DFT results

According to PBEsol on HSE06 geometries, a Mg-for-Hf substitution adjacent to a S-for-O substitution in baddeleyite-type hafnium oxide (charge +1, spin 1/2, on the O site with 3 Hf at a mean 2.08 Å, about C1 symmetry, nucleus: O with 3 Hf at 2.07 to 2.13 Å and 1 S at 2.36 Å, 2.36 Å from the atom with the most spin) (remark: this charge is never the stable one) has a ¹⁷O Fermi contact term of -11.9 MHz, an anisotropic part b of the ¹⁷O hyperfine interaction (A∥ = a_iso + 2b) of -9.56 MHz, a ¹⁷O quadrupolar coupling constant CQ of -1.62 MHz and a Voronoi spin population of the atom of 0.062 electrons. According to DD-PBE0 on HSE06 geometries, a Ga-for-Zr substitution adjacent to a Ga-for-Zr substitution in monoclinic zirconia (charge -1, spin 1/2, about C1 symmetry, nucleus: O with 4 Zr at 2.15 to 2.29 Å, 2.85 Å from the atom with the most spin) (remark: this charge is never the stable one) has a ¹⁷O Fermi contact term of -3.10 MHz, an anisotropic part b of the ¹⁷O hyperfine interaction (A∥ = a_iso + 2b) of -2.93 MHz, a ¹⁷O quadrupolar coupling constant CQ of 0.66 MHz and a Voronoi spin population of the atom of 0.014 electrons.